Computed values

Calculations on NaAlF4 [C2] with PBEsol yield a static dielectric constant κ of 5.2.

Calculations on Cu6SnWSe8 [F-43m] with r2SCAN yield a static dielectric constant κ of 10.6.

With r²SCAN+rVV10, we obtain for Na3CaW4O7N5 [P1] a static dielectric constant κ of 54.2.

With r²SCAN+rVV10, we obtain for sodium trifluoroberyllate (NaBeF3) [C2/c] a static dielectric constant κ of 4.7.

Calculations on Li4(BH4)Cl3 [Cc] with r2SCAN yield a static dielectric constant κ of 5.4.

With r²SCAN+rVV10, we obtain for KPdTlAs2 [Cmcm] a static dielectric constant κ of 31.7.

Calculations on AlRhV2O8 [Cm] with r2SCAN yield a static dielectric constant κ of 31.9.

Measurements on SbI3 (R-3) find a static permittivity of 9.1 (at 3.75e8 Hz). With r²SCAN+rVV10, we obtain for trigonal antimony triiodide a static dielectric constant κ of 16.8.

With r2SCAN, we obtain for K2TeSe2 [Imm2] a static dielectric constant κ of 25.1.

With r²SCAN+rVV10, we obtain for SnBi2Po2Te2 [R-3m] a static dielectric constant κ of 166.2.

Calculations on K3Sc2V3O12 [Ia-3d] with r2SCAN yield a static dielectric constant κ of 14.0.

With r2SCAN, we obtain for Cs2ZrO3 [Cmcm] a static dielectric constant κ of 13.6.

Calculations on LaBi3S6 [P21/c] with r²SCAN+rVV10 yield a static dielectric constant κ of 46.4.

Calculations on Li10Sc3TeBr17 [I-4c2] with r2SCAN yield a static dielectric constant κ of 12.6.

With r2SCAN, we obtain for Ca3(SeO3)2Cl2 [C2/m] a static dielectric constant κ of 7.4.

With r²SCAN+rVV10, we obtain for Li2(NH3)CN2 [P1] a static dielectric constant κ of 4.4.

Calculations on potassium sodium hexafluorosilicate (KNaSiF6) [F-43m] with r²SCAN+rVV10 yield a static dielectric constant κ of 4.0.

Calculations on Tl2Hg3S4 [C2/c] with r²SCAN+rVV10 yield a static dielectric constant κ of 20.2.

With r2SCAN, we obtain for RbNaHfF6 [Pna21] a static dielectric constant κ of 5.6.

With r²SCAN+rVV10, we obtain for CsCuTe [P63/mmc] a static dielectric constant κ of 8.9.

Calculations on SrCa2Sb2 [P-3m1] with r²SCAN+rVV10 yield a static dielectric constant κ of 12.5.

With r2SCAN, we obtain for SbAsO4 [P21/m] a static dielectric constant κ of 15.3.

With r²SCAN+rVV10, we obtain for Rb3TaO4 [Pnma] a static dielectric constant κ of 6.2.

Calculations on Cs2HgO2 [I4/mmm] with r2SCAN yield a static dielectric constant κ of 7.9.